Calculated properties

## amorphous Ga-Zn oxide (Ga:Zn = 1:1), O atom (bonded to 1 Ga and 3 Zn; 3.13 Å from the defect) at interstitial H (charge +1; as a hydroxyl; nearest metals Ga at 2.4 Å, Ga at 2.5 Å, Ga at 2.5 Å, Zn at 2.6 Å and Zn at 2.7 Å)
r²SCAN results
remark: such values missed their lab check; a learned potential made the glass
quadrupole coupling C_Q of ¹⁷O: -2.54 MHz
field-gradient asymmetry η: 0.83

## amorphous In-Zn-O with In:Zn = 1:1, O atom (bonded to 2 In and 2 Zn; 2.64 Å from the defect) at an O vacancy holding two H (charge 0; as two H on metals; the missing O was bonded to 3 In and 1 Zn; nearest metals Zn at 1.9 Å, In at 2.1 Å, In at 2.2 Å, In at 2.7 Å and Zn at 3.2 Å)
r²SCAN results
remark: such values missed their lab check; a learned potential made the glass
quadrupole coupling C_Q of ¹⁷O: 1.99 MHz
field-gradient asymmetry η: 0.31

## amorphous In-Ga-Zn oxide (In:Ga:Zn = 1:1:2), O atom (bonded to 1 In, 1 Ga and 1 Zn; 3.69 Å from the defect) at interstitial H (charge -1; as a hydroxyl; nearest metals Ga at 2.5 Å, Zn at 2.8 Å, In at 2.9 Å, Ga at 3.0 Å and Zn at 3.3 Å)
r²SCAN results
remark: such values missed their lab check; a learned potential made the glass; metals trap two of the electrons, and in HSE06 such forms are almost never as stable as charge +1; includes a lasting rearrangement of the glass; the sign means little, as η is near 1
quadrupole coupling C_Q of ¹⁷O: -5.30 MHz
field-gradient asymmetry η: 0.96

## amorphous In-Ga-Zn oxide (In:Ga:Zn = 1:3:2), O atom (bonded to 2 In and 2 Ga; 2.34 Å from the defect) at an O vacancy holding one H (charge +1; as H on metal; the missing O was bonded to 1 In, 1 Ga and 2 Zn; nearest metals Ga at 1.7 Å, Zn at 2.1 Å, Zn at 2.3 Å, In at 2.8 Å and Ga at 3.5 Å)
HSE06 on r²SCAN geometries results
remark: such values missed their lab check; a learned potential made the glass
quadrupole coupling C_Q of ¹⁷O: 1.35 MHz

## amorphous InGaZnO4 of low density (4.75 g/cm³), O atom (bonded to 2 In and 1 Ga; 3.36 Å from the defect) at an O vacancy holding one H (charge -1; as H on metal; the missing O was bonded to 2 In and 1 Ga; nearest metals Ga at 1.7 Å, In at 2.6 Å, Ga at 3.2 Å, Zn at 3.3 Å and In at 3.5 Å)
LAK on r²SCAN geometries results
remark: such values missed their lab check; a learned potential made the glass; it may ionize in a larger cell; metals trap two of the electrons, and in HSE06 such forms are almost never as stable as charge +1; the sign means little, as η is near 1
quadrupole coupling C_Q of ¹⁷O: 3.90 MHz

## In-Ga-Zn oxide (amorphous, 2:1:3 metal atomic ratio), O atom (bonded to 1 In and 4 Zn; to 1 In and 3 Zn without the defect; 3.31 Å from the defect) at an O vacancy holding one H (charge -1; as H on metal; the missing O was bonded to 1 In and 2 Zn; nearest metals Zn at 1.9 Å, Zn at 2.2 Å, In at 2.4 Å, In at 2.8 Å and Zn at 3.1 Å)
LAK on r²SCAN geometries results
remark: such values missed their lab check; a learned potential made the glass; it may ionize in a larger cell; metals trap two of the electrons, and in HSE06 such forms are almost never as stable as charge +1
quadrupole coupling C_Q of ¹⁷O: -1.85 MHz

## In-Ga-Zn oxide (amorphous, 3:1:1 metal atomic ratio), O atom (bonded to 4 In; 3.12 Å from the defect) at an O vacancy holding two H (charge +2; as one H on metal and a hydroxyl; the missing O was bonded to 1 In and 3 Zn; nearest metals In at 2.0 Å, Zn at 2.1 Å, Zn at 2.3 Å, Zn at 2.8 Å and Zn at 3.1 Å)
HSE06 on r²SCAN geometries results
remark: such values missed their lab check; a learned potential made the glass
quadrupole coupling C_Q of ¹⁷O: -2.65 MHz

## amorphous Ga2O3, O atom (bonded to 3 Ga; 3.02 Å from the defect) at an O vacancy (charge +2; the missing O was bonded to 3 Ga; nearest metals Ga at 2.2 Å, Ga at 2.4 Å, Ga at 2.7 Å, Ga at 3.4 Å and Ga at 3.5 Å)
HSE06 on r²SCAN geometries results
remark: such values missed their lab check; a learned potential made the glass
quadrupole coupling C_Q of ¹⁷O: 5.25 MHz

## In-Ga-Zn oxide (amorphous, 2:1:1 metal atomic ratio), O atom (bonded to 2 In and 1 Ga; 3.50 Å from the defect) at an O vacancy (charge 0; the missing O was bonded to 3 In and 1 Zn; nearest metals Zn at 1.7 Å, In at 1.8 Å, In at 2.2 Å, In at 2.6 Å and Zn at 3.5 Å)
LAK on r²SCAN geometries results
remark: such values missed their lab check; a learned potential made the glass
quadrupole coupling C_Q of ¹⁷O: 4.31 MHz

## In-Ga-Zn oxide (amorphous, 4:2:3 metal atomic ratio), O atom (bonded to 1 In, 1 Ga and 2 Zn; 2.94 Å from the defect) at an O vacancy holding two H (charge +2; as one H on metal and a hydroxyl; the missing O was bonded to 2 In and 2 Ga; nearest metals Ga at 1.8 Å, Ga at 2.2 Å, In at 2.4 Å, In at 2.5 Å and Zn at 3.5 Å)
r²SCAN results
remark: such values missed their lab check; a learned potential made the glass
quadrupole coupling C_Q of ¹⁷O: 4.79 MHz
field-gradient asymmetry η: 0.19

## In-Ga-Zn oxide (amorphous, 2:3:1 metal atomic ratio), O atom (bonded to 2 In and 1 Ga; 3.72 Å from the defect) at an O vacancy (charge 0; the missing O was bonded to 1 In, 1 Ga and 1 Zn; nearest metals Ga at 1.4 Å, Zn at 2.0 Å, In at 2.0 Å, In at 3.3 Å and Zn at 3.4 Å)
HSE06 on r²SCAN geometries results
remark: such values missed their lab check; a learned potential made the glass
quadrupole coupling C_Q of ¹⁷O: 4.93 MHz

## amorphous Ga-Zn-O with Ga:Zn = 2:1, O atom (bonded to 2 Ga and 1 Zn; 2.86 Å from the defect) at an O vacancy holding one H (charge +1; as H on metal; the missing O was bonded to 3 Ga; nearest metals Ga at 1.8 Å, Ga at 2.0 Å, Ga at 2.3 Å, Ga at 3.3 Å and Zn at 3.4 Å)
LAK on r²SCAN geometries results
remark: such values missed their lab check; a learned potential made the glass
quadrupole coupling C_Q of ¹⁷O: 5.19 MHz